Calculated properties

At the DFT (PBEsol) level, the (100) surface of Ge2Si (space group Imma) (4.0 Å film, hydrogen-capped) shows an electron affinity of 2.9 eV.

At the DFT (PBE) level, hexagonal W-Sn compound WSn$_{2}$ (space group P6$_{2}$22) shows a volume of 20 Å³/atom.

At the DFT (PBE) level, Ag substituting for Hg in HgMnO3 (space group Pm-3m) (25% Ag) (remark: doubtful) shows a density of states within about 0.4 eV of the Fermi level of 0.462 states/eV per atom and a spin polarisation near the Fermi level of 62.97 %.

According to DFT (PBE), the hexagonal niobium disilicide (0001) surface (11.0 Å film) has a density of states within about 0.2 eV of the Fermi level of 0.788 states/eV per atom.

At the RPBE level, orthorhombic K$_{2}$PtS$_{2}$ (potassium platinum sulfide) (space group Immm) (remark: doubtful: it includes the strain energy of another functional's geometry) shows an energy of formation of -0.8 eV/atom.

According to PET-OMat-S+D3(BJ) (machine-learned potential), a 2D form of rhombohedral ordered GaTe$_{0.5}$Se$_{0.5}$ (space group R3m) (2 layers) has a cleavage energy of 0.3 J/m2.

At the DFT (PBE) level, CdHgSTe (space group P3m1) shows a volume of 31 Å³/atom.

In experiments on MnS (α, Fm-3m), the ordered moment is 5 μB (for Mn, 4.2 K). According to DFT-LDA, rhombohedral manganese sulfide (MnS) (space group R$\bar{3}$m) has a largest spin moment on one atom of 4.366 μB.